Calculated properties

When BaCoO<sub>8</sub>S<sub>2</sub> in P-1, #2 is calculated with r2SCAN+U, the shear modulus μ is 27.9 GPa, the elastic modulus is 71.2 GPa, the transverse contraction ratio is 0.28, the mass density is 3.85 g/cm^3, the bulk modulus B is 45.3 GPa and the universal anisotropy factor A<sub>U</sub> is 1.1.

We ran HSE06 hybrid DFT on Ce<sub>3</sub>K<sub>4</sub>PuS<sub>8</sub> in R-3m, #166 and found that its theoretical band gap E<sub>g</sub> is 2.55 eV.

When Cs3Ru2OCl10 in I4/mmm is calculated with r2SCAN+rVV10, the magnetic moment per atom is 0.00 μB per atom.

We ran HSE06 hybrid DFT on O<sub>9</sub>S<sub>3</sub>V in Cc, #9 and found that its max. abs. magnetic moment per V atom (within atomic spheres) is 2.04 Bohr magnetons.